First-principles data

At the DFT-PBEsol level, the (10-10) surface of Ga3Sc2AlN6 in P31m (9.9 Å film) shows a calculated band gap of 2.01 eV.